- Hf2SnS3Se3, sheet: GGA-PBE theoretical max. energy gap near E_F 0.477 eV, theoretical energy gap between occupied and unoccupied states 0.477 eV